formula & symmetry & case & functional & remark & result \\
\hline
SrLaAuSTe$_2$ & Cmcm, #63 & neutral lanthanum antisite on the gold site (La$_{\mathrm{Au}}$), 36 atoms per supercell & r²SCAN & doubtful: the moment doesn't fit the electron count, so bands are partly filled on this k-mesh & theoretical widest band gap in the vicinity of the Fermi level 0.989 eV; theoretical ε(lowest unoccupied) − ε(highest occupied) 0.000 eV \\
SrPtGa$_3$ & I4mm, #107 & - & MS0 & - & DOS near E$_F$ (about ±0.2 eV) 0.414 states/eV per atom \\
PtAuAgZn & P4mm, #99 & (110) face, 8.1 Å thick layer & r2SCAN+SOC & doubtful: it includes the strain energy of another functional's geometry & specific surface energy 1.3 J m-2 \\
ordered InSe$_{0.75}$S$_{0.25}$ & Imm2, #44 & neutral interstitial indium (In$_{\mathrm{i}}$), 32-atom supercell, referenced to the pure elements & HSE06+D3(BJ) & doubtful: it includes the strain energy of another functional's geometry & formation energy 1.8 eV \\
Mg$_3$BN$_3$ & P4/mmm, #123 & boron-site beryllium (Be$_{\mathrm{B}}$), 1-in-8 replacement & GGA-PBEsol & - & substitutional energy 0.8 eV \\
rhombohedral BiFeO$_3$ & - & bismuth-site lithium (Li$_{\mathrm{Bi}}$), 1-in-8 replacement & HISS & - & theoretical widest band gap in the vicinity of the Fermi level 2.285 eV; theoretical ε(lowest unoccupied) − ε(highest occupied) 2.285 eV; net spin magnetization integrated over the cell 2 μB; highest spin magnetic moment among all atomic sites 4.144 μB \\
MgAu$_5$Al & P4/mmm, #123 & gold-site silver (Ag$_{\mathrm{Au}}$) (12-fold site), 1-in-20 replacement & HSE & - & DOS near E$_F$ (about ±0.4 eV) 0.248 states/eV per atom \\
YZrCo$_2$ & P4/mmm, #123 & (110) face, 9.0 Å thick layer & GGA-PBEsol & - & ⟨d$_{NN}$⟩ 2.587 Å; vertical distance between the film's topmost and bottommost nuclei 7.250 Å; minimum nearest-neighbour distance 2.473 Å \\
Co$_3$PdNi$_2$ & P4/mmm, #123 & - & r²SCAN & - & magnetization M 1.2 μB/atom \\
CaRhSiN & P4/nmm, #129 & (100) face, 7.7 Å thick layer & r2SCAN+D3(BJ) & - & theoretical band-gap energy 0.0 eV \\
Mg$_4$RhNi & P4/mmm, #123 & - & r²SCAN & - & DOS near E$_F$ (about ±0.4 eV) 0.388 states/eV per atom \\
Zr$_2$CS MAX phase & P6$_3$/mmc, #194 & neutral zirconium vacancy (V$_{\mathrm{Zr}}$), 32 atoms per supercell & r²SCAN & doubtful: the average over energy may be far from the value at the Fermi level itself, and can even change the other way & DOS near E$_F$ (about ±0.4 eV) 0.253 states/eV per atom \\
Pb$_3$SnO$_6$ & R$\bar{3}$, #148 & - & MACE-MPA-0 (machine-learned potential) & - & atomic volume 15 Å³ per atom \\
SnSSe & P63mc & Cl substituting for Se, 25% Cl & r2SCAN+D3(BJ) & doubtful & net spin magnetization integrated over the cell 0.343 μB; highest spin magnetic moment among all atomic sites 0.104 μB \\
Nb$_6$VPt & I4/mmm, #139 & (100) face, 4.6 Å thick layer & r²SCAN & - & specific surface energy 2.3 J m-2 \\
CuHgO$_2$ & C2/m, #12 & (010) face, 7.5 Å thick layer & r²SCAN & - & theoretical band-gap energy 0.0 eV \\
Cr2SbTe6 & P-31m & - & PBEsol+DMFT & not the ground state & maximum PM-phase persistent d-shell moment 3.083 μB; largest instantaneous d-shell magnetic moment 3.363 μB \\
Rb2SrSn2Se4 & C2/m & - & GGA-PBEsol & - & theoretical minimum direct band gap 0.769 eV \\
BaAgBi & P4/nmm & Mg substituting for Ag, 1 in 8 & r2SCAN+D3(BJ)-ATM & - & theoretical ε(lowest unoccupied) − ε(highest occupied) 0.000 eV \\
Ba$_3$CaRu$_2$O$_9$ & P6$_3$/mmc, #194 & oxygen-site chlorine (Cl$_{\mathrm{O}}$) (next to 1 Ru), 1-in-18 replacement & r2SCANh & not the ground state & net spin magnetization integrated over the cell 7 μB; highest spin magnetic moment among all atomic sites 1.695 μB \\
SrFe$_2$P$_2$ & I4/mmm, #139 & (101) face, 10.7 Å thick layer & r²SCAN & doubtful & magnetization M 0.3 μB/atom \\
Mg$_2$LaPd & Cmcm, #63 & - & HSE & - & DOS near E$_F$ (about ±0.4 eV) 0.467 states/eV per atom \\
HfSeTe & Cm, #8 & tellurium-site antimony (Sb$_{\mathrm{Te}}$) (site 4 of 5), 1-in-10 replacement & HSE06+D3(BJ) & - & DOS near E$_F$ (about ±0.4 eV) 0.141 states/eV per atom \\
ScNbP & Pnma & (010) surface, 7.1 Å film & GGA-PBEsol & - & specific surface energy 2.3 J m-2 \\
Ti2Pt3S5Se5 & P3m1 & neutral S vacancy (site 3 of 5), 45-atom cell & HSE06+D3(BJ) & doubtful: the average over energy may be far from the value at the Fermi level itself, and can even change the other way & DOS near E$_F$ (about ±0.4 eV) 0.196 states/eV per atom \\
Sr4GeTeI2 & P2/m & neutral I vacancy (site 1 of 2), 32-atom cell, from the pure elements & HSE & doubtful: it includes the strain energy of another functional's geometry & formation energy 3.6 eV \\
Mg2ZrO4 & I41/amd & Au substituting for Mg, 1 in 8 & r2SCAN+D3(BJ)-ATM & doubtful: it includes the strain energy of another functional's geometry & substitutional energy 7.9 eV \\
InGaAl₂O₆ & No. 148 & Cd atom occupying an In lattice site (Cd_In), sublattice concentration 1/4 & MACE-MPA-0 (machine-learned potential) & - & substitutional energy 2.1 eV \\
Sc$_2$Te$_3$ & P2$_1$/m, #11 & (010) face, 8.1 Å thick layer & MS1 & doubtful: it includes the strain energy of another functional's geometry & specific surface energy 0.5 J m-2 \\
Sc$_4$Ru$_2$NiGa & R$\bar{3}$m, #166 & scandium-site yttrium (Y$_{\mathrm{Sc}}$) (next to 3 Ga, 1 Ni, 4 Ru and 6 Sc), 1-in-16 replacement & r²SCAN & - & substitutional energy 0.7 eV \\
FeSi-type PtAl & - & platinum-site antimony (Sb$_{\mathrm{Pt}}$), 1-in-16 replacement & r²SCAN & - & DOS near E$_F$ (about ±0.4 eV) 0.229 states/eV per atom \\
AlBN$_2$ & P$\bar{4}$m2, #115 & (100) face, 9.8 Å thick layer & LDA & doubtful: it includes the strain energy of another functional's geometry & specific surface energy 2.5 J m-2 \\